First-principles data

crystal	space group	system	theory	remark	initial-state Al 2p core-level binding energy shift relative to the pristine crystal for an atom 2.4 Å from the defect center [eV]	initial-state Al 2p core-level binding energy shift relative to the pristine crystal for an atom 2.5 Å from the defect center [eV]	initial-state Al 2p core-level binding energy shift relative to the pristine crystal for an atom 3.1 Å from the defect center [eV]	ΔEB(Al 2p) relative to the perfect crystal (initial state, mean of 2 atoms 3.2 Å from the defect centre) [eV]	initial-state Al 2p core-level binding energy shift relative to the pristine crystal for an atom 4.0 Å from the defect center [eV]	initial-state Al 2p core-level binding energy shift relative to the pristine crystal for an atom 4.2 Å from the defect center [eV]
wurtzite aluminium nitride	P63mc, no. 186	complex formed by a substitutional Hf impurity at the Al site and a substitutional Hf impurity at the Al site (Hf_Al–Hf_Al), defect charge of -2	r²SCAN	such values missed their lab check, which had only other elements	-1.38	-1.05	-1.41	-0.92	-0.86	-1.18